Computed values

We ran MS-B86bl on Cu2Mg3PtY3 (space group P-62m) and found that its atomic volume is 21.7 Å³/atom.
When the (10-10) facet of OSc2Zr (space group P63/mmc) (13.6 Å film) is calculated with DFT-PBEsol, the surface energy per unit area is 1.74 J m-2.
When the (11-20) facet of AgScSn (space group P-6m2) (11.7 Å film) is calculated with WC (remark: doubtful: it includes the strain energy of another functional's geometry), the surface energy per unit area is 1.21 J m-2.
When Ba2MnO6Zr (space group Fm-3m) is calculated with TASK (remark: not the ground state), the net magnetization is 0.30 μB/atom.